Simulation summary

compound & symmetry & system & functional & remark & result \\
\hline
GaAuMgSr & R3m, No. 160 & - & MACE-MPA-0 (machine-learned potential) & - & lowest ω$_{opt}$(Γ) (< 0 if imaginary) 27.53 cm⁻¹ \\
In$_{2}$Pd & I4/mcm, No. 140 & - & HSE06 hybrid DFT & - & lowest ω$_{opt}$(Γ) (< 0 if imaginary) 77.59 cm⁻¹ \\
Ga$_{2}$NiRhBa & I$\bar{4}$m2, No. 119 & - & DFT (PBEsol) & - & lowest ω$_{opt}$(Γ) (< 0 if imaginary) 97.77 cm⁻¹; phonon-limited in-plane resistivity ρ$_{ab}$ at 300 K 30.73 uOhm cm; e-ph resistivity at 300 K (I ∥ c) 20.45 uOhm cm; λ$_{ep}$ 0.357; 300 K electron mean free path 7.107 nm \\
hafnium titanate & I$\bar{4}$m2, No. 119 & - & DFT (PBEsol) & doubtful: two programs disagree under PBEsol & lowest ω$_{opt}$(Γ) (< 0 if imaginary) -125.4 cm⁻¹ \\
GaRu$_{2}$Sc$_{3}$ & P4/mmm, No. 123 & - & HSE06 hybrid DFT & - & lowest ω$_{opt}$(Γ) (< 0 if imaginary) 107.4 cm⁻¹ \\
AgCuB$_{2}$S$_{4}$ & I$\bar{4}$, No. 82 & under biaxial strain of +2.4% in the (100) plane & DFT (PBEsol) & - & lowest ω$_{opt}$(Γ) (< 0 if imaginary) 64.47 cm⁻¹ \\
InTa$_{3}$C & Cmcm, No. 63 & - & r2SCAN meta-GGA & - & lowest ω$_{opt}$(Γ) (< 0 if imaginary) 67.28 cm⁻¹ \\
Ba$_{2}$As & I4/mmm, No. 139 & - & PET-MAD-S 1.6 (machine-learned potential) & - & lowest ω$_{opt}$(Γ) (< 0 if imaginary) 30.72 cm⁻¹ \\